DFT results

With DFT-r2SCAN, we obtain for As2 O6 Pb1 in P3̄1m, #162 (calculated at 300 K) a lattice component of thermal conductivity (κ_l) of 8.1 W/m·K, an isotope-pure lattice thermal conductivity (LTC) of 8.1 W/m·K, a phonon thermal conductivity κ_ph in grains of size 100 nm of 6.2 W/m·K, a thermal diffusivity α (lattice only) of 3.5 mm²/s, an isochoric heat capacity per unit volume of 2.33 MJ/(m³ K) and a heat-capacity-weighted phonon–phonon linewidth in per cent of frequency of 1.3.
Calculations on zircon-type YVO₄ with DFT-r2SCAN yield a hole polaron coupling constant α of 5.5 and an electron Fröhlich coupling constant of 2.6.
With r2SCAN+SOC, we obtain for holes in AgZnInSe3 in Cm (remark: The undoped crystal's own electrons and holes change the coefficient by 10 μV/K or more up to 10¹⁹ per cm³ at 600 K and up to 10¹⁹ at 900 K, and the second set's often at heavier doping and lower temperature too. Those values, of which some even have their sign reversed, hang on the gap, and on giving electrons and holes the same relaxation time. r2SCAN usually makes a gap too narrow. HSE06 gives these bands a gap of 0.93 eV) a maximum S²σ/τ at 300 K of 13 ×10¹⁰ W/(m K² s), a maximum S²σ/τ at 600 K of 23 ×10¹⁰ W/(m K² s) and a maximum S²σ/τ at 900 K of 32 ×10¹⁰ W/(m K² s).
Calculations on NbFeSb in F-43m with DFT-r2SCAN yield an electronic dielectric constant of 22.0, an ε_ion of 18.8, a refractive index n of 4.69, a double refraction of 0.000, a normal-incidence reflectivity from ε_∞ of 0.421 and an electronic contribution to the polarizability of 10.9 Å³ per formula unit.
With DFT-r2SCAN, we obtain for melilite-type Ho₂Be₂SiO₇ (remark: without LO-TO splitting) a highest-frequency Γ mode without LO–TO splitting of 1030 cm^-1.
Calculations on conduction-band electrons in F6 Li2 Pt1 in P4₂/mnm, #136 with r2SCAN+SOC yield a Seebeck coefficient at 300 K and a carrier concentration of 1e+18 cm⁻³ of -781 uV/K, a Seebeck coefficient at 300 K and a carrier concentration of 1e+19 cm⁻³ of -583 uV/K, a Seebeck coefficient at 300 K and a carrier concentration of 1e+20 cm⁻³ of -384 uV/K and a Seebeck coefficient at 300 K and a carrier concentration of 1e+21 cm⁻³ of -184 uV/K.
Calculations on Ag1 Ca1 in Cmcm, #63 with DFT-r2SCAN yield a critical temperature T_c (Coulomb pseudopotential μ* = 0.10) of 0.00 K and a critical temperature T_c (Coulomb pseudopotential μ* = 0.16) of 0.00 K.
Calculations on defect antifluorite Li₆CoO₄ with r2SCAN+U yield a r.m.s. amplitude of thermal vibration of Li along the c-axis at T = 298 K of 0.098 Å, a u_rms of Li perpendicular to c at 298 K of 0.102 Å, a r.m.s. amplitude of thermal vibration of Co along the c-axis at T = 298 K of 0.082 Å, a u_rms of Co perpendicular to c at 298 K of 0.071 Å, a r.m.s. amplitude of thermal vibration of O along the c-axis at T = 298 K of 0.078 Å and a u_rms of O perpendicular to c at 298 K of 0.079 Å.
With HSE06+SOC, we obtain for electrons in kyawthuite (BiSbO4) in C2/c a maximum S²σ/τ at 300 K of 6.8 ×10¹⁰ W/(m K² s), a maximum S²σ/τ at 600 K of 16 ×10¹⁰ W/(m K² s) and a maximum S²σ/τ at 900 K of 24 ×10¹⁰ W/(m K² s).
With DFT-r2SCAN, we obtain for omeiite (OsAs₂) a static dielectric constant ε_0 of 29.7.
With DFT-r2SCAN, we obtain for NbV2C in Cmcm a resistivity ρ_a at T = 300 K of 15 μΩ·cm, a ρ_b(300 K) of 17 μΩ·cm and an electrical resistivity along the c axis at 300 K of 17 μΩ·cm.
With r2SCAN+SOC, we obtain for conduction-band electrons in monoclinic Rb₂KInF₆ a Seebeck coefficient at 600 K and a carrier concentration of 1e+18 cm⁻³ of -513 uV/K, a Seebeck coefficient at 600 K and a carrier concentration of 1e+19 cm⁻³ of -317 uV/K and a Seebeck coefficient at 600 K and a carrier concentration of 1e+20 cm⁻³ of -138 uV/K.
With r2SCAN+SOC, we obtain for electrons in RbCd4As3 in R-3m (remark: The undoped crystal's own electrons and holes change the coefficient by 10 μV/K or more up to 10¹⁹ per cm³ at 300 K, up to 10¹⁹ at 600 K and up to 10¹⁹ at 900 K, and the second set's often at heavier doping and lower temperature too. Those values hang on the gap, and on giving electrons and holes the same relaxation time. r2SCAN usually makes a gap too narrow) a maximum S²σ/τ at 300 K of 3.9 ×10¹⁰ W/(m K² s), a maximum S²σ/τ at 600 K of 12 ×10¹⁰ W/(m K² s) and a maximum S²σ/τ at 900 K of 31 ×10¹⁰ W/(m K² s).
With r2SCAN+U, we obtain for Co3 O8 Zn2 in P1̄, #2 (remark: without LO-TO splitting) a highest-frequency Γ mode without LO–TO splitting of 724 cm^-1.
With r2SCAN+SOC, we obtain for holes in Ba1 O2 Sr1 Te2 Zn2 in P3m1, #156 a Seebeck coefficient at 300 K and a carrier concentration of 1e+18 cm⁻³ of 429 uV/K, a Seebeck coefficient at 300 K and a carrier concentration of 1e+19 cm⁻³ of 238 uV/K, a Seebeck coefficient at 300 K and a carrier concentration of 1e+20 cm⁻³ of 88 uV/K and a Seebeck coefficient at 300 K and a carrier concentration of 1e+21 cm⁻³ of 22 uV/K.
With r2SCAN+SOC, we obtain for conduction-band electrons in Ag2 As1 Cu1 S4 in I4̄, #82 (remark: The undoped crystal's own electrons and holes change the coefficient by 10 μV/K or more up to 10¹⁸ per cm³ at 600 K and up to 10¹⁹ at 900 K, and the second set's often at heavier doping and lower temperature too. Those values hang on the gap, and on giving electrons and holes the same relaxation time. r2SCAN usually makes a gap too narrow. HSE06 gives these bands a gap of 1.34 eV) a Seebeck coefficient at 300 K and a carrier concentration of 1e+18 cm⁻³ of -245 uV/K, a Seebeck coefficient at 300 K and a carrier concentration of 1e+19 cm⁻³ of -94 uV/K, a Seebeck coefficient at 300 K and a carrier concentration of 1e+20 cm⁻³ of -66 uV/K and a Seebeck coefficient at 300 K and a carrier concentration of 1e+21 cm⁻³ of -39 uV/K.
Calculations on holes in Bi2 O13 P4 in C2/c, #15 with r2SCAN+SOC yield a Seebeck coefficient at 900 K and a carrier concentration of 1e+18 cm⁻³ of 789 uV/K, a Seebeck coefficient at 900 K and a carrier concentration of 1e+19 cm⁻³ of 591 uV/K, a Seebeck coefficient at 900 K and a carrier concentration of 1e+20 cm⁻³ of 393 uV/K and a Seebeck coefficient at 900 K and a carrier concentration of 1e+21 cm⁻³ of 196 uV/K.
Calculations on beta-FeSO₄ with r2SCAN+U and HSE06 yield an electronic dielectric constant of 2.80, an ε_ion of 4.88, a refractive index n of 1.67, a double refraction of 0.011, a normal-incidence reflectivity from ε_∞ of 0.064 and an electronic contribution to the polarizability of 6.41 Å³ per formula unit.
With HSE06+SOC, we obtain for Ca4 Ge1 Si1 in R3̄m, #166 an intrinsic carrier density at 600 K of 3.2e+16 cm^-3 and an intrinsic carrier density at 900 K of 1.4e+18 cm^-3.
With DFT-r2SCAN, we obtain for Fe1 P1 Se1 in P2₁/c, #14 (calculated at 300 K) a phonon frequency below which 50% of the heat is carried for a grain size of 100 nm of 133 cm^-1 and a phonon frequency below which 90% of the heat is carried for a grain size of 100 nm of 272 cm^-1.
With DFT-r2SCAN, we obtain for CaZnGeO4 in Cmcm a conduction-band Fröhlich electron–phonon coupling constant of 1.67, a polaron binding energy E_pol (electron) of 106 meV, a conduction-band polaron mass of 0.47 m_e, a Fröhlich polaron coupling constant for holes of 5.37, a hole polaron stabilization energy of 375 meV and an average LO phonon energy of 62 meV.
With DFT-r2SCAN, we obtain for B2 Cd1 F1 K1 O6 Zn2 in P3̄1c, #163 a mean on-site force constant Φ_ii of K of 31 N/m, a mean on-site force constant Φ_ii of Cd of 147 N/m, a mean on-site force constant Φ_ii of Zn of 202 N/m, a mean on-site force constant Φ_ii of B of 618 N/m, a mean on-site force constant Φ_ii of O of 330 N/m and a mean on-site force constant Φ_ii of F of 82 N/m.
With DFT-r2SCAN, we obtain for In3 Sc10 Te3 in P6̄2m, #189 an atomic volume of 23.2 Å3/atom.
Calculations on Ag1 Cd1 Ga1 Te3 in Cm, #8 (calculated at 300 K) with r2SCAN+rVV10 yield a median mean free path (MFP) of heat-conducting phonons of 53 nm, a median group velocity of heat-carrying phonons of 1.6 km s⁻¹ and a median lifetime of the phonons responsible for heat conduction of 24 ps.